Simulation summary

DFT (PBEsol) run on NbV3Ir4 (space group I4/mmm) finished: electronic density of states near the Fermi level (within about 0.4 eV) = 1.030 states/eV per atom